Calculated properties

a free-standing (100) film of 2 cation layers cut from polar orthorhombic (Pca21) ZrO2, polar axis c, bare; LDA on r2SCAN+rVV10 geometries (remark: not checked against measurements); total energy of the corresponding bulk phase relative to the bulk m-phase (P21/c): 40.1 meV per cation
vacuum-separated HfO<sub>2</sub> (111) slab containing 5 cation planes and constructed from the non-centrosymmetric orthorhombic structure (space group Pca2_1), polar axis c, with 2 × (OH⁻ added on the positive face and H⁺ added on the negative face) per 45 Å² cell; r2SCAN on r2SCAN+rVV10 geometries (remark: not checked against measurements); total energy of the corresponding bulk phase relative to the bulk m-phase (P21/c): 61.7 meV per cation
freestanding Hf<sub>0.5</sub>Zr<sub>0.5</sub>O<sub>2</sub> membrane with (001) faces and 2 cation layers, derived from the monoclinic P21/c polymorph, Hf and Zr in alternate planes, bare; HSE06 on r2SCAN+rVV10 geometries (remark: not checked against measurements); total energy of the corresponding bulk phase relative to the bulk m-phase (P21/c): 0.1 meV per cation